DFT results

At the DFT-r2SCAN level, WBi2O6 (Aea2) shows an average Bader volume of Bi of 18.6 Å³, an average Bader volume of W of 9.0 Å³ and an average Bader volume of O of 13.2 Å³.
According to r2SCAN+rVV10, TaSe4Cl6 (P-1) has an average Bader volume of Ta of 10.8 Å³, an average Bader volume of Se of 28.6 Å³ and an average Bader volume of Cl of 29.7 Å³.
At the DFT-r2SCAN level, Sr3PtIn (C2/m) shows an average Bader volume of Sr of 25.7 Å³, an average Bader volume of Pt of 40.6 Å³ and an average Bader volume of In of 59.7 Å³.
At the r2SCAN+U level, V2OF5 (C2) shows an average Bader volume of V of 7.3 Å³, an average Bader volume of O of 15.0 Å³ and an average Bader volume of F of 14.0 Å³.
According to DFT-r2SCAN, Ho2FeGa8 (P4/mmm) has an average Bader volume of Ho of 15.7 Å³, an average Bader volume of Fe of 13.6 Å³ and an average Bader volume of Ga of 18.7 Å³.
At the DFT-r2SCAN level, BaPbPdF6 (Aea2) shows an average Bader volume of Ba of 23.7 Å³, an average Bader volume of Pb of 21.3 Å³, an average Bader volume of Pd of 18.4 Å³ and an average Bader volume of F of 15.0 Å³.
At the DFT-r2SCAN level, Co4ErB (P6/mmm) shows an average Bader volume of Er of 14.3 Å³, an average Bader volume of Co of 12.5 Å³ and an average Bader volume of B of 8.2 Å³.
At the DFT-r2SCAN level, Sn4Ni4Sr3 (Immm) shows an average Bader volume of Sr of 19.7 Å³, an average Bader volume of Ni of 20.4 Å³ and an average Bader volume of Sn of 29.8 Å³.
At the DFT-r2SCAN level, Pd8SiSb2 (C2/m) shows an average Bader volume of Pd of 16.6 Å³, an average Bader volume of Si of 10.2 Å³ and an average Bader volume of Sb of 17.1 Å³.
At the DFT-r2SCAN level, AuPd3Y2Si4 (P-4m2) shows an average Bader volume of Y of 15.3 Å³, an average Bader volume of Pd of 19.0 Å³, an average Bader volume of Au of 21.8 Å³ and an average Bader volume of Si of 15.9 Å³.
According to r2SCAN+U, Ni3Mo2O11Se (P-1) has an average Bader volume of Ni of 8.7 Å³, an average Bader volume of Mo of 9.1 Å³, an average Bader volume of Se of 15.4 Å³ and an average Bader volume of O of 12.8 Å³.
According to DFT-r2SCAN, Pd7B3 (P63mc) has an average Bader volume of Pd of 14.7 Å³ and an average Bader volume of B of 6.9 Å³.
At the DFT-r2SCAN level, Rh2TiZr (P4/mmm) shows an average Bader volume of Zr of 14.3 Å³, an average Bader volume of Ti of 9.1 Å³ and an average Bader volume of Rh of 20.4 Å³.
At the DFT-r2SCAN level, Au2Pd3Ni (Cmmm) shows an average Bader volume of Ni of 11.1 Å³, an average Bader volume of Pd of 15.2 Å³ and an average Bader volume of Au of 17.2 Å³.
According to DFT-r2SCAN, ZnAcCsO3 (P21/m) has an average Bader volume of Cs of 35.6 Å³, an average Bader volume of Zn of 11.5 Å³, an average Bader volume of Ac of 23.7 Å³ and an average Bader volume of O of 17.8 Å³.
At the DFT-r2SCAN level, Y8GeAs4S3 (R-3m) shows an average Bader volume of Y of 15.6 Å³, an average Bader volume of Ge of 33.6 Å³, an average Bader volume of As of 32.8 Å³ and an average Bader volume of S of 29.1 Å³.
At the DFT-r2SCAN level, WRh4Pt7 (P-1) shows an average Bader volume of W of 12.3 Å³, an average Bader volume of Rh of 13.7 Å³ and an average Bader volume of Pt of 15.7 Å³.
According to DFT-r2SCAN, Co3Si (Fm-3m) has an average Bader volume of Co of 10.5 Å³ and an average Bader volume of Si of 11.2 Å³.
According to DFT-r2SCAN, BiCu4Sr (F-43m) has an average Bader volume of Sr of 16.5 Å³, an average Bader volume of Cu of 15.7 Å³ and an average Bader volume of Bi of 27.2 Å³.
At the DFT-r2SCAN level, Cd2Au2AgMgY3 (Amm2) shows an average Bader volume of Y of 16.6 Å³, an average Bader volume of Mg of 8.0 Å³, an average Bader volume of Ag of 28.9 Å³, an average Bader volume of Au of 33.9 Å³ and an average Bader volume of Cd of 24.6 Å³.
According to r2SCAN+rVV10, C14H16N4S2Si (P-1) has an average Bader volume of N of 12.2 Å³, an average Bader volume of H of 6.8 Å³, an average Bader volume of Si of 4.2 Å³, an average Bader volume of C of 10.5 Å³ and an average Bader volume of S of 32.2 Å³.
At the DFT-r2SCAN level, Y2CSe (R3m) shows an average Bader volume of Y of 14.9 Å³, an average Bader volume of C of 21.2 Å³ and an average Bader volume of Se of 30.1 Å³.
At the DFT-r2SCAN level, Ga12RhSc4 (Im-3m) shows an average Bader volume of Sc of 11.7 Å³, an average Bader volume of Rh of 20.0 Å³ and an average Bader volume of Ga of 18.4 Å³.
At the DFT-r2SCAN level, Ga3Ni2Co3 (Pm) shows an average Bader volume of Co of 11.5 Å³, an average Bader volume of Ni of 12.0 Å³ and an average Bader volume of Ga of 11.8 Å³.